Calculated properties

Task: estimate the r2SCAN+rVV10 result for Sr4BiNTe (110) [I4mm].
Answer: surface energy σ 0.71 J/m2

Q: What does DFT-r2SCAN give for the (100) surface of Cu6ZnFe2Sn3S12 [I-4]?
A: The surface energy σ is 0.96 J/m2.

Q: What does r2SCAN+rVV10 give for SiAs2Te4 (0001) [R-3m]?
A: The surface energy σ is 0.17 J/m2.

Task: estimate the DFT-r2SCAN result for Ti5CuSb3 (11-22) [P63/mcm].
Answer: surface energy σ 1.45 J/m2